Computed values

Within DFT-HSE06, the (11-20) facet of Ca-Cu compound Ca2Cu3 [P-3m1] (slab thickness = 8.2 Å) (remark: doubtful: it includes the strain energy of another functional's geometry) is found to have a γ_surf of 0.8 J m⁻².
The (110) facet of Ca-Y-Ag compound Ca2YAg [P4mm] (slab thickness = 10.3 Å) was studied in DFT-PBEsol, where its γ_surf equals 0.7 J m⁻².
The (100) facet of Ag-Al compound Ag8Al [I4/mmm] (slab thickness = 17.1 Å) was studied in r²SCAN+D4 (remark: doubtful: it includes the strain energy of another functional's geometry), where its γ_surf equals 1.3 J m⁻².
Within SevenNet-l3i5 (machine-learned potential), the (11-20) surface of BaScIrO6 [P312] (8.0 Å film) is found to have a γ_surf of 0.7 J m⁻².
The (10-10) facet of Ca-Pd-Bi compound Ca6PdBi2 [P-62m] (slab thickness = 21.7 Å) was studied in r²SCAN+SOC (remark: doubtful: it includes the strain energy of another functional's geometry), where its γ_surf equals 0.5 J m⁻².
The (0001) facet of Co-Pt-Al compound CoPt2Al4 [R-3m] (slab thickness = 20.3 Å) was studied in OFR2 (remark: doubtful: it includes the strain energy of another functional's geometry), where its γ_surf equals 1.5 J m⁻².
Within WC, the (11-20) facet of MgYCuP2 (magnesium yttrium copper phosphide) [P3m1] (slab thickness = 12.0 Å) (remark: doubtful: it includes the strain energy of another functional's geometry) is found to have a γ_surf of 1.2 J m⁻².
The (010) facet of Ba-In compound BaIn [Cmcm] (slab thickness = 18.7 Å) was studied in PET-OMat-S (machine-learned potential), where its γ_surf equals 0.2 J m⁻².
The (10-10) facet of La3NiIn3Ge2 (lanthanum nickel indium germanide) [P-62m] (slab thickness = 19.4 Å) was studied in MACE-MPA-0 (machine-learned potential), where its γ_surf equals 0.7 J m⁻².
Within PET-OMAD-S (machine-learned potential), the (001) facet of cubic TaC (slab thickness = 4.4 Å) is found to have a γ_surf of 1.8 J m⁻². As measured, TaC (phase not stated) has a mean surface energy of 1.29 J/m² (1373 K).
The (100) facet of In-Sn-Bi compound In10Sn4Bi [I4/m] (slab thickness = 11.2 Å) was studied in DFT-HSE06 (remark: doubtful: it includes the strain energy of another functional's geometry), where its γ_surf equals 0.4 J m⁻².
Within SevenNet-0 (machine-learned potential), the (10-10) facet of Co-Ag compound Co2Ag [P-3m1] (slab thickness = 4.5 Å) is found to have a γ_surf of 1.2 J m⁻².